B1 lead sulphide, Ag-for-Pb substitution, substitution level 1/16 by LDA (remark: doubtful: it includes the strain energy of another functional's geometry) => substitution energy 1.30 eV
Pb7SSe2Te4 [P1], As substituting for Te (site 4 of 4), 1 in 8 by GGA-PBEsol => substitution energy 1.14 eV
triclinic copper(II) tungstate, Rh-for-Cu substitution, substitution level 1/4 by r²SCAN (remark: not the ground state; doubtful) => substitution energy 0.24 eV
La$_{2}$Ir$_{4}$Sn$_{3}$Sb [No. 21], Gd-for-La substitution, substitution level 1/6 by GGA-PBEsol => substitution energy 0.42 eV